Formula; Space group; System; Functional; Result
V2Ir3Zn; P4/mmm; (110) surface, 7.9 Å film; r²SCAN+SOC; DOS near E_F (about ±0.2 eV) 0.926 states/eV per atom
Ni8InSn2; Immm, no. 71; (001) face, 16.4 Å thick; PBEsol; DOS near E_F (about ±0.2 eV) 0.957 states/eV per atom
Zr2CrN3; Immm, no. 71; -; PBEsol; "DOS near E_F (about ±0.2 eV) 0.313 states/eV per atom; electron spin polarization in an energy window around E_F -15.63 %; largest single-site spin moment (m_max) 2.247 μB"
V5Al4; I4/mmm; (110) surface, 6.1 Å film; PBEsol; DOS near E_F (about ±0.2 eV) 0.732 states/eV per atom